Computed values

NiSi$_2$Ti (P4/mmm, tetragonal), V$_{Ti}^{×}$, pure-element reservoirs, 32-atom supercell by DFT (PBEsol) => formation energy 1.69 eV
CsCl-type AlIr, V$_{Ir}^{×}$, 32-atom cell, Ir-rich growth conditions by DFT (PBEsol) => formation energy 1.27 eV
MoS$_5$Se$_5$W$_4$ (Cm, monoclinic), S$_{Se}^{×}$ (site 4 of 5), pure-element reservoirs, 30-atom supercell by DFT (PBEsol) (remark: doubtful: it includes the strain energy of another functional's geometry) => formation energy -0.68 eV
CSi (Imm2, orthorhombic), C$_{Si}^{×}$, 32-atom supercell at +2.25% equibiaxial strain parallel to (110), Si-rich growth conditions by r2SCAN meta-GGA (remark: doubtful: it includes the strain energy of another functional's geometry) => formation energy 5.04 eV